crystal  space group  theory  result
CrOSe  C2/m, no. 12  r²SCAN  Néel temperature 196 K; T_MF 261 K; paramagnetic Curie temperature θ_p 4.3 K; magnon bandwidth 70 meV; highest magnon speed 13 km/s; spin-wave velocity along the slowest direction 9.0 km/s
In₃Sc₂Se₆Tm  C2/m, no. 12  r2SCAN+rVV10  average volume per atom 25.7 Å³ per atom